Simulation summary

With LAK on r2SCAN geometries, we obtain for a Zn atom (bonded to 4 O; 3.93 Å from the defect) at an O vacancy (charge 0; the missing O was bonded to 1 Ga and 2 Zn; nearest metals Ga at 1.4 Å, Zn at 1.5 Å, Zn at 1.8 Å, Ga at 3.3 Å and Ga at 3.4 Å) in amorphous gallium-zinc oxide (1:1 Ga:Zn) (remark: such values missed their lab check; a learned potential made the glass; the sign means little, as η is near 1) a C_Q (e²qQ/h) of ⁶⁷Zn of -7.9 MHz.
Calculations on the gas-phase insertion GaF3 + SiHCl → Ga(SiHClF)F2 with collision theory for hard spheres 5 Å across (remark: not checked against measurements; no saddle was found, and the real rate may be far lower; may be far slower at low pressure) yield a decadic logarithm of an upper limit on the reaction rate constant in cm³ per molecule per second at 100 °C in the high-pressure limit of -9.5, a decadic logarithm of an upper limit on the reaction rate constant in cm³ per molecule per second at 200 °C in the high-pressure limit of -9.4, a decadic logarithm of an upper limit on the reaction rate constant in cm³ per molecule per second at 300 °C in the high-pressure limit of -9.4 and a decadic logarithm of an upper limit on the reaction rate constant in cm³ per molecule per second at 400 °C in the high-pressure limit of -9.3.
Calculations on the adsorbed product of the step Ru(dmbd)(CO)3 → Ru(dmbd)(CO)2* + CO (dmbd = 2,3-dimethylbutadiene) on hydroxylated monoclinic HfO2(-111), with 2.3 terminal OH and 2.3 bridging OH per nm² (coverage 0.76 per nm²) with r2SCAN on r2SCAN+rVV10 geometries (remark: the product may have lower forms) yield a vacuum-level shift upon adsorption (vs. the adsorbate-free surface) of -0.22 eV.
With harmonic transition-state theory on optB88-vdW//rev-vdW-DF2, we obtain for the formation of CH2* and O* from HCHO* on the Ru(0001) slab with Cp preadsorbed at a surface density of 1.9 nm⁻² (lateral cell area: 1.59 nm²) (remark: the same calculation in rev-vdW-DF2 missed its lab check on clean surfaces' barriers; any barrier to entering the layer is left out) a log10 of the reactive sticking probability at 300 °C, assuming no blocking by the layer of -0.1.
Calculations on vanadium (V, which isn't a vacancy) on Mg's site in MgO (space group Fm-3m) (in its lowest form at each charge) with r2SCAN meta-GGA (remark: the supercell may bias an open shell's anisotropy; not checked against measurements) yield a lowest diagonal component of the elastic dipole tensor in its principal axes, for charge state +2 and a Fermi level at the valence band edge (positive if it swells the crystal) of 1.5 eV, an elastic dipole tensor, middle principal component, q = +2, E_F at VBM, positive if the defect expands the lattice of 2.5 eV and a largest elastic dipole eigenvalue at charge +2, Fermi energy at the valence-band maximum (positive if the lattice expands) of 2.5 eV.
Calculations on polar orthorhombic HfO2 (space group Pca2_1) with 12.5% of the cations replaced by Y and 6.25% by Mo (stress-free, Hf26Y4Mo2O64 SQS supercell, one configuration) with r2SCAN+rVV10 (remark: not checked against measurements) yield a mean electronic dielectric constant of 4.87.
With r2SCAN ΔSCF, we obtain for In on Zn's site next to a vacancy of Se in zinc-blende ZnSe (space group F-43m) (charge -1, atom: In with 3 Zn at 2.73 to 3.24 Å and 3 Se at 2.79 to 3.05 Å, part of the defect) (remark: such values missed their lab check, which had only other elements) an In 3d core-level shift with respect to In_Zn in the +1 charge state of -1.45 eV, an initial-state In 3d binding-energy shift with respect to the In_Zn defect with charge +1 of -1.35 eV and a final-state contribution to the In 3d core-level shift relative to In on the Zn site in charge state +1 of -0.10 eV.
Calculations on the reaction cyclo[CH(SiI2)CHCHCHCH]* → (Cp)* + SiI2* on Co/Si-terminated CoSi2(110) with optB88-vdW//rev-vdW-DF2 (remark: the same calculation in rev-vdW-DF2 missed its lab check; further bonds break past the saddle) yield an E_TS − E_IS, with the adsorbed reactant as initial state of 0.76 eV.
With ωB97M-V without VV10//ωB97X-D3(BJ), we obtain for gaseous As(NEtMe)2(OH) (name: bis(ethylmethylamino)(hydroxy)arsine) (remark: not checked against measurements) an average static electronic dipole polarizability of 19.3 Å3.
Calculations on the gas-phase formation of SiH3OOH and HN(CH3)2 from SiH3N(CH3)2 and H2O2 by protonolysis with ωB97M-V//ωB97X-D3(BJ) (remark: this method missed its lab check on activation energies) yield a H(TS) − H(separated reactants) at 298 K on the singlet (S = 0) surface of 40.5 kJ/mol.
With HISS, we obtain for O_i defect in amorphous Ga-Zn oxide, cation ratio Ga:Zn = 1:2 (at a site where it rests at charge 0 as a peroxide ion, with O bonded to Zn at 1.97 Å, Ga at 2.21 Å, Zn at 2.24 Å, and O bonded to Zn at 1.93 Å, Zn at 2.00 Å) (remark: a learned potential made the glass; not checked against measurements, and a related check on crystals missed; a single hole may be bound too weakly; one site in one model; includes a lasting rearrangement of the glass; a lower form of another sort isn't counted) an effective two-electron correlation energy (U_eff) of -1.41 eV.
Calculations on a complex of a C self-interstitial and Si-site Sc (C_i–Sc_Si) in 4H-silicon carbide (charge-state-specific ground-state geometry) with DD-r2SCAN (remark: not checked against measurements) yield a lowest diagonal component of the elastic dipole tensor in its principal axes, for charge state -1 and a Fermi level at the valence band edge (positive if it swells the crystal) of 17.0 eV, an elastic dipole tensor, middle principal component, q = -1, E_F at VBM, positive if the defect expands the lattice of 26.3 eV and a largest elastic dipole eigenvalue at charge -1, Fermi energy at the valence-band maximum (positive if the lattice expands) of 44.0 eV.
With r2SCAN+rVV10, we obtain for the band of the Ge-H stretch of GeH bonded to three Ge (the higher in wavenumber of 2 such; 2 modes per cell) at the reacting site after the step Ge-H* + SiMe3(NMe2) → Ge-SiMe3* + HNMe2 on Ge(111) slab with a single H atom adsorbed on every top-layer atom (A_cell = 1.2 nm²) (remark: not checked against measurements; the product may have lower forms) an I_IR per cell (E ⊥ surface) of 43 km/mol.
Calculations on acetylacetone (enol) adsorbed on AlN(10-10), with one F on each top Al and one H on each top N (1.08 intact molecules per nm²) with HSE06-D3//r2SCAN+rVV10 (remark: not checked against measurements) yield an adsorption energy, negative when adsorption is favourable of -0.80 eV.
With ωB97X-D3(BJ), we obtain for the reactant complex of the gas-phase ligand exchange Co(EtCp)2 + AlH3 → CoH(EtCp) + AlH2(EtCp) (in the doublet electronic state) a r(Co–C) of the scissile bond of 2.09 Å, a Mayer bond order for the cobalt–carbon bond that undergoes cleavage in the reaction of 2.17, a r(Al–H) of the scissile bond of 1.59 Å, a Mayer bond order for the aluminum–hydrogen bond that undergoes cleavage in the reaction of 0.94, a distance between the Co and H atoms that become bonded in the reaction of 3.50 Å and a Mayer bond order (MBO) of the Co–H bond created during the reaction of 0.00.
Calculations on a Ga atom (bonded to 4 O; to 5 O without the defect; 2.39 Å from the defect) at an O vacancy holding one H (charge -1; as H on metal; the missing O was bonded to 2 In, 1 Ga and 1 Zn; nearest metals In at 1.8 Å, In at 2.2 Å, Ga at 2.4 Å, Zn at 2.8 Å and Zn at 3.4 Å) in In-Ga-Zn oxide (amorphous, 2:1:3 metal atomic ratio) with LAK on r2SCAN geometries (remark: such values missed their lab check; a learned potential made the glass; it may ionize in a larger cell; metals trap two of the electrons, and in HSE06 such forms are almost never as stable as charge +1; includes a lasting rearrangement of the glass) yield a C_Q(⁷¹Ga) of 24.5 MHz.